La2MnAuN (P4/mmm) by r²SCAN -> length of lattice vector a 5.263 Å, c-axis length 3.912 Å
triclinic HfTi2O6 (hafnium titanium oxide) (P1), neutral lithium interstitial, 36-atom cell, chemical potentials of the pure elements by r²SCAN -> E_form -2.32 eV
hexagonal Ca2Mg2CuP3 (calcium magnesium copper phosphide) (P63/mmc), neutral calcium-on-magnesium antisite defect, 48-atom cell, chemical potentials of the pure elements by DFT-LDA (remark: doubtful: it includes the strain energy of another functional's geometry) -> E_form -0.21 eV
Na5AuBrCl3 (Cm) by HSE -> calculated E_gap 3.29 eV
hexagonal Pt2Te (platinum telluride) (P63/mmc), phosphorus substitutional on tellurium, substitution level 1/8 by r²SCAN -> density of states N(E) averaged over approximately E_F ± 0.4 eV 0.404 states/eV per atom
rhombohedral Ta3TiC4 (tantalum titanium carbide) (R-3m) by optPBE-vdW (remark: doubtful: it includes the strain energy of another functional's geometry) -> E_form -0.77 eV atom⁻¹
rhombohedral SrI2 (strontium iodide) (R-3m), freestanding sheet, 3 monolayers by HISS -> calculated minimum direct band gap 5.562 eV
monoclinic Hf2ZrNbS8 (hafnium zirconium niobium sulfide) (Pm), freestanding sheet, layer number N = 1 by r²SCAN+D3(BJ) -> E_form -1.61 eV atom⁻¹
BaAg2Ge2 (I4/mmm) by r²SCAN+SOC -> density of states N(E) averaged over approximately E_F ± 0.4 eV 0.354 states/eV per atom
orthorhombic Sc3InCr2O12 (scandium indium chromium oxide) (Amm2) by evGW0@PBEsol -> strong-absorption edge at α = 10 × 10⁴ cm⁻¹ 4.866 eV, R(589 nm) 13.78 %, refractive index at a wavelength of 589 nm 2.181, optical extinction coefficient at a wavelength of 589 nm 0.000, refractive index at a wavelength of 193 nm 2.444, optical extinction coefficient at a wavelength of 193 nm 0.864
Pd13Te3 (Fd-3m) by GGA-PBEsol -> E_form -0.23 eV atom⁻¹
W3Mo2S10 (tungsten molybdenum sulfide), neutral sulfur monovacancy (site 4 of 5) in a sheet, 30 atoms/cell by HSE -> electron affinity 4.52 eV
orthorhombic ScZrGa4 intermetallic (Imm2), (010) facet, 9.8 Å thick by HSE12 -> work function φ 4.26 eV
(11-20) rhombohedral ZnAl4As4Se surface (R3m), 4.0 Å thick by r²SCAN -> calculated E_gap 2.36 eV
(100) tetragonal LaBiO2Te surface (I4mm), 6.1 Å thick by BEEF-vdW (remark: doubtful: it includes the strain energy of another functional's geometry) -> γ_surf 0.82 J/m2
BiSb3TeS5 (Pm) by r²SCAN -> calculated E_gap 0.61 eV